When SnWSe2Te2 (space group P3m1) is calculated with SCAN, the DOS near EF (about ±0.2 eV) is 0.260 states/eV per atom. We ran PBEsol on Ti3VSi2 (space group Cmmm) and found that its DOS near EF (about ±0.2 eV) is 0.756 states/eV per atom, its G_Hill is 70.59 GPa, its Young's modulus E in the Hill approximation is 183.8 GPa, its ħω_p (directional average) is 3.377 eV, its mean ρ0 × λ over crystal directions is 12.75 10⁻¹⁶ Ω m² and its ν_VRH is 0.302. We ran HISS on hexagonal PtSn (+0.75% biaxial strain parallel to (0001)) and found that its DOS near EF (about ±0.2 eV) is 0.286 states/eV per atom, its average Fermi velocity is 13.29 10⁵ m/s, its strain energy is 2.063 meV atom⁻¹ and its average in-plane stress (tensile positive) is 2.309 GPa. When VRuAgZn (space group F-43m) (lattice fixed to that of VRuRhZn) is calculated with WC, the DOS near EF (about ±0.2 eV) is 1.019 states/eV per atom, the average Fermi velocity is 2.812 10⁵ m/s, the spin polarization P close to the Fermi level is 25.16 % and the largest local magnetic moment (spin contribution) is 0.701 μB.